Calculated properties

crystal & symmetry & functional & computed band gap [eV] \\
\hline
YO2 & Fm-3m & TPSS & 0.00 \\